At the optB88-vdW//r²SCAN+rVV10 level, the reaction C3H9Si* + H2O → C3H10OSi + H* at a full inhibitor layer of (dimethylamino)trimethylsilane (bound by SiMe3(NMe2) + H* → SiC3H9* + C2H7N; 3.9 per nm²) on a-Ta2O5 slab with 4.7 surface OH per nm² (slab cell with a surface area of 1.27 nm²) (remark: r2SCAN+rVV10 missed its lab check on layers' densities and losses; a higher saddle may lie on the way; one patch of a glass that a learned potential made; the slab has a lower form) shows an activation barrier relative to the adsorbed state of 1.78 eV and an apparent barrier (transition state vs. separated reactants) of 1.04 eV.
At the r²SCAN+rVV10 level, a substrate-free ZrO2 film with a thickness of 8 cation layers, cut parallel to the (101) plane of the polar Pca21 crystal (1×2 slab, polar c axis, OH⁻ and H⁺ adsorbed on the positive and negative faces respectively, 1 of each per 74 Å² cell) (remark: the same calculation in HSE06 missed its lab check; sensitive to the arrangement of H; the k-mesh can miss a band edge) shows a bulk-based ionization potential (IP) of the positive polar face of 6.10 eV and a bulk-referenced ionization potential of the negatively polarized surface of 6.93 eV.
According to CCSD(T)//PBE0-D3(BJ), the gas-phase reaction GeCl3(NEtMe) → GeCl3(NHMe) + C2H4 (remark: not checked against measurements) has a molar enthalpy of reaction, Δ_rH_m, at 298 K of 77.8 kJ/mol.
At the optB88-vdW on rev-vdW-DF2 geometries level, an ordered monolayer of the phosphonic acid C6H7O3P (R-PO(OH)2 → RPO3H* + ½ H2, R = phenyl) on bare Au(111) surface (remark: not checked against measurements; without the herringbone reconstruction; a small difference, which magnifies errors) shows a reaction energy per additional molecule as coverage goes from 3.43 to 3.92 nm⁻² (negative if favourable) of -1.4 eV and a reaction energy per additional molecule as coverage goes from 3.92 to 4.58 nm⁻² (negative if favourable) of -2.1 eV.